First-principles data

With AM05, we obtain for orthorhombic ZrSi2C3 (#44) a volume of 12.0 Å³ per atom.
With GGA-PBEsol, we obtain for SnPtTe4 (P2/m) a density of states within about 0.2 eV of the Fermi level of 0.374 states/eV per atom, a shear modulus (Hill average) of 21.19 GPa, a Young's modulus (Hill average) of 56.79 GPa, a Poisson's ratio (Hill average) of 0.340, a longitudinal speed of sound in a polycrystal of 3.239 km/s and a transverse speed of sound in a polycrystal of 1.594 km/s.
With optPBE-vdW, we obtain for monoclinic ordered BeZn0.5Cd0.5S2 (#6) a shear modulus (Hill average) of 37.12 GPa, a Young's modulus (Hill average) of 95.08 GPa, a Poisson's ratio (Hill average) of 0.281, a longitudinal speed of sound in a polycrystal of 5.784 km/s and a transverse speed of sound in a polycrystal of 3.193 km/s.
With r2SCAN meta-GGA, we obtain for trigonal ordered Ga0.75Al0.25N (#156) (biaxially strained by +2.4% in the (0001) plane, cell otherwise fixed) an energy relative to the unstrained cell of 18.98 meV/atom and a mean in-plane stress, positive in tension of 10.98 GPa.
Calculations on rhombohedral Li2NbPO6 (#148) with GGA-PBEsol (remark: without LO-TO splitting) yield a highest zone-center phonon frequency of 912 cm⁻¹.
With MACE-MPA-0 (machine-learned potential), we obtain for orthorhombic Al4NP3 (#38) an elastic Debye temperature of 535.5 K.
Calculations on trigonal LaGeTaO6 (#163) with MACE-MPA-0 (machine-learned potential) yield a bulk modulus of 136 GPa.
With optB86b-vdW, we obtain for ZnAt2 (P42/nmc) a lowest optical phonon at the zone centre (negative if imaginary) of 17.20 cm⁻¹.
With rev-vdW-DF2, we obtain for rhombohedral TeS2 (#166) (+3.6% uniaxial strain parallel to [11-20]) a computed band gap of 0.00 eV.
With DFT-LDA, we obtain for tetragonal ZrNbSb (#139) (biaxially strained by +1% in the (100) plane) a density of states within about 0.2 eV of the Fermi level of 0.599 states/eV per atom.
With HSE06 hybrid DFT, we obtain for 1T-MnSe2 (P-3m1) a net magnetic moment of 1.00 μB per atom. Experiment gives MnSe2 (P-3m1) a saturation moment per atom of 1.3 μB (monolayer, film, approximate, MBE-grown on GaSe-seeded GaAs).
Calculations on tetragonal V2PdGa (#123) with WC yield a density of states within about 0.2 eV of the Fermi level of 0.941 states/eV per atom and a mean Fermi velocity of 3.289 10⁵ m/s.
Calculations on MgCd2S3 (P-3m1) with GGA-PBEsol yield a lowest optical phonon at the zone centre (negative if imaginary) of 79.02 cm⁻¹, a mean electronic relative permittivity of 7.844, a long-wavelength refractive index (mean over directions) of 2.801 and a birefringence (extraordinary less ordinary index) of -0.022.
Calculations on CsCl-type CoSi (Pm-3m) (+1% uniaxial strain along [001]) with HSE12s yield a density of states within about 0.2 eV of the Fermi level of 0.118 states/eV per atom, a spin polarisation near the Fermi level of 36.00 %, a largest spin moment on one atom of 1.196 μB, an energy relative to the unstrained cell of 0.434 meV/atom and a uniaxial stress, positive in tension of 1.479 GPa.
Calculations on orthorhombic PbZnSe2 (#31) (constrained to the HgZnSe2 lattice) with HSE06 hybrid DFT (remark: doubtful: a control may not isolate what it is meant to, or may not be quite as described) yield a computed band gap of 1.33 eV.
With PET-OMat-S (machine-learned potential), we obtain for monoclinic Hg2SnTe2Se2 (#3) (6 GPa) a volume of 28.7 Å³ per atom.